Measurements on PbI2 (P-3m1) find a formation enthalpy of -41.77 kcal/mol (298 K). Calculations on PbI₂ (lead diiodide) (No. 14) with r2SCAN+rVV10 yield a ΔHf of -0.71 eV per atom.

Calculations on Li₂BeSi (No. 186) with r2SCAN meta-GGA yield a ΔHf of -0.20 eV per atom.

Calculations on BiPdTe (P-3m1) with r2SCAN+rVV10 yield a ΔHf of -0.28 eV per atom.

Calculations on SrAuSb (No. 187) with PBE, from the Fermi surface yield a directionally averaged Drude plasma energy of 2.11 eV.

Calculations on RbSnBr3 (R3c) with r2SCAN+rVV10 with independent particles and HSE06's gap, at 589 nm yield a double refraction at 589 nm (if that is longer than the direct-gap wavelength) of 0.119 and a refractive index at 589 nm (for photon energies below the direct gap) of 2.26.

Calculations on BaCaS2 (R-3m) with r2SCAN meta-GGA yield a ρ of 3.60 g cm⁻³, a formation energy ΔEcp relative to the most competing phases of 52 meV atom⁻¹ and an atomisation energy per atom of 4.90 eV per atom.

With r2SCAN meta-GGA, we obtain for Cu₄Be₃Al (No. 229) a ΔHf of -0.11 eV per atom.

Calculations on PtGaO₂ (No. 166) with r2SCAN meta-GGA yield a r2SCAN resistivity of a square wire of width 8 nm at room temperature of 11.3 μΩ cm.